Simulation summary

compound, case, theory, remark, γ [J m-2]
the (100) surface of body-centred tetragonal (P42/mnm) ZnO, "bare, lowest termination found", r2SCAN+rVV10, not checked against measurements, 0.92